DFT results

An aluminum–oxygen defect pair (Al_Ga–O_i) in InGaZnO4 (space group P2/m) (Ga and Zn ordered in rows, charge -2) was studied in DFT (r2SCAN) (remark: such values missed their lab check), where its initial-state O 1s core-level binding energy shift relative to the pristine crystal for an atom 0.9 Å from the defect center equals -1.81 eV, its initial-state O 1s core-level binding energy shift relative to the pristine crystal for an atom 1.9 Å from the defect center equals -2.12 eV, its initial-state O 1s core-level binding energy shift relative to the pristine crystal for an atom 2.2 Å from the defect center equals -0.49 eV, its initial-state ΔEB(O 1s), defective minus perfect crystal, for a single atom 3.0 Å from the defect centre (lower signed value of 2 site types there) equals -1.22 eV, its initial-state ΔEB(O 1s) w.r.t. perfect crystal (one atom at r = 3.0 Å from defect center, higher-valued of 2 site types at this r) equals -0.77 eV and its initial-state O 1s core-level shift (CLS, binding-energy scale) from the perfect lattice for one atom in the shell 3.2 Å from the defect center, ranked 3rd of the shell's 3 site classes by decreasing value equals -1.45 eV.
Within CCSD(T)//ωB97X-D3(BJ), the gas-phase dissociation AlH(tBu) → Al(tBu) + H (remark: not checked against measurements) is found to have a bond dissociation energy at 0 K of 1.96 eV.
the aqueous cleavage of the B-O bond of B(OH)2-OSi(OH)3 (a cluster model of borosilicate glass) by H2O2 (keeping its O-O bond) (3 further explicit waters, etchant at 1 mol/L, associative path) was studied in r2SCAN-D4/SMD//B3LYP-D4 (remark: this method missed its lab check; the change with temperature is unreliable), where its log10 k (Eyring, per bond, k in s⁻¹, 80 °C, 1 M etchant) equals 4.1.
Within rev-vdW-DF2, free-standing puckered GeS ML with C at one S site (remark: not checked against measurements) is found to have a formation energy when neutral (from graphite and α-S) of 4.09 eV.
A suspended 1.33 nm diameter [0001]-oriented nanowire of WC (space group P-6m2) (38 atoms per repeat, as W19C19) was studied in PBEsol on rescaled r2SCAN geometries (remark: partly reconstructed from the ideal cut; functionals differ widely on its moments), where its N(EF) equals 0.382 states/(eV atom).
Within DFT (r2SCAN), Sn on Ga's site in CuAu-ordered GaAlAs2 (space group P-4m2) (an ordered alloy) is found to have a no. of unpaired e⁻ (charge +1) of 0.0 and a no. of unpaired e⁻ (charge 0) of 1.
A titanium-on-calcium substitution in fluorite CaF2 was studied in hybrid DFT (HSE06), where its nearest-neighbour Ti–F distance, charge state +2 equals 1.88 Å, its titanium displacement from the lattice site in the +2 charge state equals 0.25 Å, its nearest-neighbour Ti–F distance, charge state +1 equals 2.13 Å, its titanium displacement from the lattice site in the +1 charge state equals 0.00 Å, its nearest-neighbour Ti–F distance, charge state 0 equals 2.29 Å and its titanium displacement from the lattice site in the 0 charge state equals 0.00 Å.
Within B3LYP-D4/C-PCM, the cleavage of the Si–Si bond in the Si cluster model Si(OH)3-SiH3 by HF in water (3 further explicit waters, etchant at 1 mol/L, associative path) (remark: this method missed its lab check) is found to have a Gibbs free energy rise ΔG (25 °C, between the two barrier-defining points of ωB97M-V) of 90.8 kJ mol⁻¹.
Within DFT (r2SCAN), wurtzite AlN is found to have an on-site force constant of N along the softest direction of 21.3 eV/Å², an intermediate principal on-site spring constant k_mid of nitrogen of 22.4 eV/Å² and an on-site spring constant k_max of nitrogen in the direction of greatest stiffness of 22.4 eV/Å².
w-GaN:Sc with Sc at 16.7% of cation sites ((0001) film at +2% biaxial strain, one quasi-random Ga40Sc8N48 cell, uniform polarization reversal through the layered hexagonal structure) was studied in DFT-LDA (remark: the same calculation in r2SCAN+rVV10 missed its lab check; real films switch at far lower fields), where its ideal coercive field from the steepest point of the switching energy profile, forward equals 27.7 MV/cm and its backward intrinsic coercive field (maximum-slope estimate from the switching path) equals 27.9 MV/cm.
silicon at the coincidence-lattice interface of rhodium (111) with the aluminum-terminated (0001) face of α-phase Al2O3 (substituting for Rh 3.2 Å from the interface plane, one solute atom per 0.75 nm², matched at 3:1 surface cells, rotated by 30°, Al2O3 strained by -2.2% and -2.2%) was studied in DFT (r2SCAN) (remark: not checked against measurements; an idealized interface, with no sites tried inside the Al2O3; the cell's two interfaces act on each other across the thin layer; the host has moments that may be an artifact), where its segregation energy ΔE_seg from a bulk Rh substitutional site (negative if bound) equals -0.41 eV.
missing O atom with N added, near the boundary of amorphous HfO2 on amorphous In2O3 (0.0 Å into the amorphous HfO2 from interface 1) was studied in DFT (r2SCAN) (remark: one site in one model; a lower structure may be missing; not checked against measurements), where its energy required to remove the N atom to a free atom, with the Fermi level at the CBM of amorphous In2O3 equals 2.66 eV.
The reaction Ru(tmm)(CO)3 → Ru(tmm)(CO)2* + CO* (Ru(tmm)(CO)3 = tricarbonyl(trimethylenemethane)ruthenium) at a full inhibitor layer of hexanethiol (bound by HexSH → C6H13S* + ½ H2; 6.1 per nm²), less one molecule per cell, on bare Cu(111) (1.48 nm² cell, gas at 10 Pa) was studied in transition-state theory on r2SCAN+rVV10 (remark: not checked against measurements; an unconfirmed saddle; the inhibitors move aside, over an unknown barrier; the product can fall back, so it assumes a further step that takes 1 s; with estimated vibrations), where its log10 of net reaction events per site per second at 150 °C, disregarding competing reactions equals -36.7, its log10 of net reaction events per site per second at 250 °C, disregarding competing reactions equals -32.2 and its log10 of net reaction events per site per second at 350 °C, disregarding competing reactions equals -29.2.
Within B2GP-PLYP-D3(BJ)//ωB97X-D3(BJ), the gas-phase dissociative electron attachment e⁻ + TaCl4(NEt2) → TaCl4 + NEt2⁻ (remark: not checked against measurements) is found to have a 0 K thermochemical threshold energy of 2.89 eV.
Co on Si's site in 3C-SiC (space group F-43m) (charge +1, no free-carrier scattering) was studied in r2SCAN + T-matrix and Boltzmann transport (remark: this method missed its lab check on dopants that give free carriers; the defect's scattering is probably a little low; may not be converged in the phonon mesh), where its defect concentration for a 10% reduction in lattice thermal conductivity at room temperature equals 6.2e+18 per cm³ and its defect concentration for a 50% reduction in lattice thermal conductivity at room temperature equals 1.3e+20 per cm³.
Within detailed balance with unit sticking on r2SCAN+rVV10//rev-vdW-DF2, c-CH2CH2CH2CH2CH2 adsorbed on TiSi(210) with Si termination (cell axes b < c < a) (remark: the same calculation in rev-vdW-DF2 missed its lab check on binding energies) is found to have a desorption rate constant at 200 °C, log10(k/s⁻¹) of 10.4, a desorption rate constant at 300 °C, log10(k/s⁻¹) of 11.3 and a desorption rate constant at 400 °C, log10(k/s⁻¹) of 11.9.
fluorine incorporated in place of oxygen in an amorphous oxide of In, Ga and Zn in the atomic ratio 1:2:1 (at an O site originally bonded to Zn at 1.99 Å, In at 2.16 Å, Ga at 2.18 Å, In at 2.23 Å, Fermi level at the conduction band minimum, against ½F2 and ½O2) was studied in hybrid DFT (HSE06) (remark: a learned potential made the glass; not checked against measurements; one site in one model; includes a lasting rearrangement of the glass), where its formation energy of the defect in the -1 charge state equals -0.08 eV.
Within PBEsol ΔSCF on r2SCAN geometries, C on O's site in α-Al2O3 (space group R-3c) (charge -2, atom: Al with 3 O at 1.79 to 1.85 Å and 1 C at 1.98 Å, part of the defect) (remark: such values missed their lab check, which had only other elements) is found to have an Al 2p XPS chemical shift relative to the defect-free host of -1.43 eV.
A manganese-on-zinc substitution in wurtzite ZnO (charge +1, spin 2, about Cs symmetry, nucleus: Zn with 4 O at 1.96 to 2.02 Å, 3.27 Å from the atom with the most spin, mean of 2 alike) was studied in r2SCAN on HSE06 geometries, where its zinc-67 nuclear quadrupole coupling constant (NQCC) equals 7.85 MHz and its Voronoi spin population of the atom equals 0.003 electrons.
CCCHO(ads) → HCO(ads) + C2(ads) on Mo(111) was studied in r2SCAN+rVV10//rev-vdW-DF2 (remark: the same calculation in rev-vdW-DF2 missed its lab check), where its barrier height from the adsorbed reactant to the transition state equals 0.35 eV.
O(ads) on Ru(0001) precovered with acac (C5H7O2) at 2.5 ligands/nm² (1.59 nm² cell, acac: acetylacetonate) was studied in rev-vdW-DF2, where its nearest-neighbour O_ads–Ru_surf distance equals 2.00 Å.
a ferroelectric Pca2_1 Hf0.5Zr0.5O2(001) film sandwiched between W(110) electrodes under short-circuit conditions (6 cation planes thick, ordered alloy, bcc W strained to fit the film, abrupt single-domain model, polarization counted from cubic fluorite, at the interface that the polarization points toward) was studied in r2SCAN+rVV10 (remark: not checked against measurements), where its interlayer spacing between the last cation layer of the film and the first electrode layer equals 2.55 Å, its buckling of the first electrode layer equals 0.32 Å, its electrode Bader charge (half nearest the interface) equals -0.09 e/nm², its average net charge on the film's outermost oxygen atoms from Bader analysis equals -1.26 e and its furthest extent of the film's oxygen beyond its last cation layer towards the electrode equals 0.89 Å.
near-interface oxygen vacancy in a-SiO2/a-InGaZnO4, structural model 2 (5.4 Å into the amorphous SiO2 from interface 1, total charge 0, reaction: Si-Si + H2S → Si-SH + H-Si) was studied in r2SCAN + harmonic transition-state theory (remark: one path at one site in one model; an end point may not be fully relaxed; more than one step, with one saddle converged; only H's modes are counted; no tunnelling; not checked against measurements), where its reverse H/D kinetic isotope effect at 125 °C equals 2.4 and its reverse H/D kinetic isotope effect at 400 °C equals 1.8.
Within DFT-LDA, Mg-Zr co-doped wurtzite GaN with 8.33% Mg and 8.33% Zr on the cation sites ((0001) film at 0% biaxial strain, one quasi-random Ga40Mg4Zr4N48 cell) (remark: not checked against measurements) is found to have an electromechanical coupling coefficient k_t² of 4.5 %.
An arsenic interstitial defect in ordered Hf0.5Zr0.5O2 (space group P21) (an ordered alloy) was studied in hybrid DFT (HSE06) (remark: a lower state may be missing; the host's gap may be too narrow; this method missed its lab check), where its (+1/+3) level relative to the valence band maximum equals 3.09 eV, its (+1/+3) level's depth below the conduction band minimum equals 2.66 eV, its (-1/+1) level relative to the valence band maximum equals 3.63 eV and its (-1/+1) level's depth below the conduction band minimum equals 2.11 eV.
Within r2SCAN+rVV10, w-Zn0.67Mg0.33O with 2.08% Ti and 2.08% compensating vacancies on the cation sublattice (stress-free, one quasi-random Zn30Mg16TiO48 cell, uniform polarization reversal through the layered hexagonal structure) (remark: this method missed its lab check; real films switch at far lower fields) is found to have an ideal coercive field from the steepest point of the switching energy profile, forward of 8.8 MV/cm and a backward intrinsic coercive field (maximum-slope estimate from the switching path) of 4.5 MV/cm.
ZrO2, tetragonal, S.G. P42/nmc, 6.25% of cation sites occupied by Ge (clamped to the polar phase's (001) plane at -1% biaxial strain, in its own lowest orientation, one quasi-random Zr30Ge2O64 cell) was studied in r2SCAN+rVV10, where its average Z*_Born(Ge) equals 3.93 e, its average Z*_Born(Zr) equals 5.42 e and its average Z*_Born(O) equals -2.66 e.
Within DFT (PBEsol), randomly placed Ru vacancies in RuSi (space group Pm-3m) (2.8 per 100 lattice sites, or 6% of the Ru sites) is found to have an atomic RMSD from ideal lattice sites of 0.06 Å and a largest principal strain against the perfect crystal at equal volume (in any cell, uncertain by up to 2 points) of 0.1 %.
Sr-Ti co-doped wurtzite AlN with 4.17% Sr and 4.17% Ti on the cation sites (stress-free, one quasi-random Al44Sr2Ti2N48 cell) was studied in r2SCAN+rVV10, where its effective coordination number around N equals 3.8 and its average bond length of N equals 1.898 Å.
the transition state for diffusion of O into the ferromagnetic Co(0001) surface (2.1 O atoms/nm², between its most stable site up to 2.15 Å deep and that 2.15 to 4.3 Å deep) was studied in rev-vdW-DF2, where its O vibrational frequency (lower of two transverse modes, frozen lattice) equals 714 cm^-1 and its O vib. freq. (fixed host, higher of 2 modes ⊥ to path) equals 719 cm^-1.
rutile TiO2 with 2 Al_Ti and 1 V_O per 16-f.u. cell (lowest arrangement found, (101) film at +2% biaxial strain, space group P1, the ideal rutile cell's axes, single domain at 0 K and fixed strain) was studied in r2SCAN+rVV10 with PBEsol's Born charges and ε∞ (remark: this method missed its lab check; the rutile cell can't hold a distortion that may lower it; for one orientation of the dopants; the cell is polar, so this may be a frozen ferroelectric's response; undoped rutile TiO2 comes out much too soft), where its smallest eigenvalue of the static dielectric tensor equals 78.4, its intermediate principal static relative permittivity equals 81.9 and its maximum principal static relative permittivity equals 194.
F⁻-assisted hydrolysis of the Si–O bond in Si(OSiH3)F2-OSiH3 (SiO2 cluster model) in aqueous solution (3 further explicit waters, etchant at 1 mol/L, associative path) was studied in B3LYP-D4/C-PCM (remark: this method missed its lab check), where its Gibbs free energy rise ΔG (25 °C, between the two barrier-defining points of ωB97M-V) equals 45.5 kJ mol⁻¹.